Calculated properties

compound & space group & theory & remark & highest zone-center phonon frequency [cm⁻¹] \\
\hline
CaGaSbO$_{5}$ & #15 & DFT-r2SCAN & without LO-TO splitting & 832 \\
Sn$_{2}$IF$_{3}$ & #63 & DFT-r2SCAN & has imaginary modes; without LO-TO splitting & 385 \\
SrV$_{2}$F$_{6}$ & #162 & r2SCAN+U & without LO-TO splitting & 445 \\
LiGaS2 & Pna21 & DFT-r2SCAN & without LO-TO splitting & 401 \\
C$_{2}$H$_{6}$N$_{4}$NaO$_{4}$P & #15 & r2SCAN+rVV10 & without LO-TO splitting & 3549 \\
skutterudite CoAs$_{3}$ & #204 & DFT-r2SCAN & without LO-TO splitting & 319 \\
Ti2AlC MAX phase & P63/mmc & DFT-r2SCAN & without LO-TO splitting & 650 \\
Tl$_{2}$C$_{2}$O$_{4}$ & #14 & r2SCAN+rVV10 & without LO-TO splitting & 1587 \\
Zn$_{2}$AlCr$_{3}$Se$_{8}$ & #166 & DFT-r2SCAN & without LO-TO splitting & 333 \\
Ag$_{2}$HgSnSe$_{3}$S & #8 & r2SCAN+rVV10 & has imaginary modes; without LO-TO splitting & 323 \\
Li$_{3}$Nd$_{3}$W$_{2}$O$_{12}$ & #230 & DFT-r2SCAN & without LO-TO splitting & 811 \\
Ba2Fe2Ti4O13 & C2/m & r2SCAN+U & without LO-TO splitting & 863 \\
Na$_{8}$SnSi$_{6}$O$_{18}$ & #166 & DFT-r2SCAN & without LO-TO splitting & 1106 \\
Zn$_{2}$SnSiAs$_{4}$ & #121 & DFT-r2SCAN & without LO-TO splitting & 407 \\
BiSe$_{2}$ & #12 & r2SCAN+rVV10 & without LO-TO splitting & 265 \\
Al4Cr2O9 & P-3c1 & r2SCAN+U & without LO-TO splitting & 816 \\